With r2SCANh, we obtain for cubic Ba2ZnTeO6 (space group Fm-3m) an E_f of -2.22 eV per atom.
Calculations on In2GeTe (space group I-42d) (temperature: 300) with HSE06 hybrid DFT (remark: k-mesh untested) yield a κL along the highest-κL direction (BTE, HSE06, 300 K) of 5.73 W m-1 K-1, an orientation-averaged phonon thermal conductivity at room temperature excluding phonon-isotope scattering (BTE with the HSE06 hybrid functional) of 5.58 W m-1 K-1, a lattice thermal conductivity along the a axis at room temperature from the Boltzmann transport equation with HSE06 of 5.73 W m-1 K-1, a HSE06 phonon thermal conductivity in the b direction at room temperature from Boltzmann transport theory of 5.73 W m-1 K-1 and a HSE06 lattice thermal conductivity κ_lat in the c direction at room temperature from the phonon Boltzmann equation of 5.07 W m-1 K-1.